When an O atom (bonded to 1 In, 1 Ga and 1 Zn; 3.31 Å from the defect) at an O vacancy (charge +2; the missing O was bonded to 2 In, 1 Ga and 1 Zn; nearest metals Ga at 2.1 Å, In at 2.2 Å, In at 2.7 Å, Zn at 2.9 Å and Ga at 3.1 Å) in low-density amorphous structure of InGaZnO4 at 4.75 grams per cubic centimetre is calculated with LAK on r²SCAN geometries (remark: such values missed their lab check; a learned potential made the glass; includes a lasting rearrangement of the glass), the quadrupole coupling C_Q of ¹⁷O is 6.49 MHz.